First-principles data

formula, symmetry, system, method, remark, result
monoclinic CuGa2(SeO3)4, P2_1/c, -, r2SCAN+rVV10, -, geometric thickness of one layer (without vdW radii) 5.48 angstrom; center-to-center distance between adjacent layers in the bulk 7.57 angstrom; shortest interlayer contact 2.90 angstrom
tetragonal TbHoO2Br2, P4mm, -, r2SCAN+rVV10, 4f levels left out, calculated monolayer bandgap Eg 5.26 eV
δ-Pd2Al3, -, "neutral aluminum vacancy (VAl), lattice site 1a (0 0 0), μ_Al at the Al-rich limit", r²SCAN, -, unrelaxed defect formation energy 2.29 eV; change in net magnetic moment 0.0 μB
orthorhombic Rb2CuBr2Cl2, Cmce, "(001) slab, Cl termination above Rb2CuBr2, from the bulk band edges", r2SCAN+rVV10, -, ionisation energy 6.34 eV
spinel ZnGa2O4, Fd-3m, "V_O migration, ion charge: -2, path: the easiest", HSE06 on a learned potential's paths, -, activation energy for migration 1.26 eV
argyrodite Ag7PS6, -, "sulfur-site bromine (BrS), 4a (0.97, 0.97, 0.97)", HSE06, further charges may be stable, (+1/−1) charge transition level above the VBM 1.93 eV; (+1/−1) charge transition level below the CBM 0.04 eV
CsAgO, I4/mmm, N on O's site, HSE06, -, (0/−1) charge transition level above the VBM 2.39 eV; (0/−1) charge transition level below the CBM 0.36 eV
monoclinic LaErS3, P2_1/m, "(10-3) slab, S termination above Er, ErS, LaS and S, from the bulk band edges", r²SCAN, 4f levels left out, conduction band minimum below the vacuum level 4.48 eV